DFT results

Ho4C2As [Cmcm]
functional: DFT-r2SCAN
remark: 4f moments left out; the magnetic order is undecided
net spin moment: 0.14 μB per atom

CuMg3O4 [Pm-3m]
functional: DFT-r2SCAN
net spin moment: 0.00 μB per atom